{"formula": "aluminium antimonide", "sg": "P6₃/mmc, No. 194", "case": "(0001) biaxial strain, ε = -2%", "xc": "MACE-MPA-0 (machine-learned potential)", "lowest optical-branch frequency at the BZ center (negative for an imaginary mode) [1/cm]": 94.64}
{"formula": "magnesium monoxide", "sg": "P4₂/mnm, No. 136", "xc": "DFT-PBEsol", "lowest optical-branch frequency at the BZ center (negative for an imaginary mode) [1/cm]": 103.2, "relative permittivity ε_r (electronic contribution, averaged over directions)": 2.995, "orientationally averaged refractive index in the long-wavelength limit": 1.731, "signed birefringence (n_ε − n_ω)": -0.017, "experimental value": "MgO (Fm-3m): refractive index = 1.736 (visible spectrum); MgO (NaCl type, Fm-3m): electronic permittivity = 3"}
{"formula": "GaSb₃Se₃Te₃", "sg": "Pm, No. 6", "xc": "rVV10", "lowest optical-branch frequency at the BZ center (negative for an imaginary mode) [1/cm]": -43.71}
{"formula": "AgK₂SbO₄", "sg": "I-4, No. 82", "case": "(001) biaxial strain, ε = -1%", "xc": "DFT-PBEsol", "lowest optical-branch frequency at the BZ center (negative for an imaginary mode) [1/cm]": -46.66}